Calculated properties

At the r2SCAN+rVV10 level, monoclinic NaCu$_2$InI$_6$ (Cm, monoclinic) shows a crystallographic density D$_x$ of 5.20 g/cm^3, an energy above the lowest-energy combination of other phases of 48 meV/atom and a cohesive energy E$_c$ of 2.63 eV per atom.

According to DFT-r2SCAN, orthorhombic Fe$_2$NiN (C222$_1$, orthorhombic) has a crystallographic density D$_x$ of 7.43 g/cm^3, an energy above the lowest-energy combination of other phases of 108 meV/atom, a cohesive energy E$_c$ of 4.71 eV per atom and a D(E$_F$) of 0.48 per eV per atom.

According to r2SCAN+U, tetragonal CePr$_2$I$_2$Br$_5$ (I4/mmm, tetragonal) has a crystallographic density D$_x$ of 5.47 g/cm^3 and a D(E$_F$) of 0.369 per eV per atom.

According to DFT-r2SCAN, rhombohedral NiMnCr$_2$O$_6$ (R3, rhombohedral) has a crystallographic density D$_x$ of 5.51 g/cm^3, an energy above the lowest-energy combination of other phases of 30 meV/atom and a cohesive energy E$_c$ of 5.25 eV per atom.